When Ba4PI2Br3 (Cm) is calculated with PBEsol (remark: doubtful: the cell and its end members may not have kept one structure), the mixing enthalpy with respect to C2/m Ba$_{4}$PI$_{5}$ and C2/m Ba$_{4}$PBr$_{5}$ is 9.919 meV per atom.